First-principles data

PBE run on Zr2CoSi2 in No. 12 finished: ΔHf = -0.91 eV/atom
PET-OMat-S (machine-learned potential) run on AgCu4NiSn2 in No. 160 finished: ΔHf = 0.04 eV/atom
PBE run on ordered W0.5Mo0.5O3 in No. 103 finished: ΔHf = -2.13 eV/atom
SevenNet-0 (machine-learned potential) run on ordered Sn0.125Si0.875C in No. 6 finished: ΔHf = -0.09 eV/atom
r2SCAN run on IrPt7Ge2Si6 in No. 6 finished: ΔHf = -0.65 eV/atom
PBEsol run on La2FeScO6 in No. 123 finished: ΔHf = -2.92 eV/atom
r2SCAN run on LaSi in Cmcm finished: ΔHf = -0.80 eV/atom [experiment: LaSi (Pnma): formation enthalpy = -130 kJ/mol (298 K)]
PBE run on Nd2Ni5B4 in No. 12 finished: ΔHf = -0.47 eV/atom
rev-vdW-DF2 run on Pb2Sc2Se5 in P3m1, P3m1 order with 29% unlike pairs finished: ΔHf = -1.08 eV/atom
PBE run on Zr2CN in No. 164 finished: ΔHf = -1.36 eV/atom
r²SCAN+rVV10 run on Ba3ZrPb2O9 in No. 123 (remark: doubtful: it includes the strain energy of another functional's geometry) finished: ΔHf = -2.59 eV/atom
MACE-MPA-0 (machine-learned potential) run on Sr2PtO2S2 in Imm2 finished: ΔHf = -1.47 eV/atom
r²SCAN+rVV10 run on Pb2BiTaO6 in No. 25 finished: ΔHf = -1.87 eV/atom
r2SCAN run on HfZr2SiO8 in No. 38 (remark: doubtful: it includes the strain energy of another functional's geometry) finished: ΔHf = -3.30 eV/atom
vdW-DF-cx run on Sc2InGaSe6 in No. 146 finished: ΔHf = -1.11 eV/atom
PBEsol run on CdIn2GeO6 in No. 187 (remark: doubtful: it includes the strain energy of another functional's geometry) finished: ΔHf = -1.36 eV/atom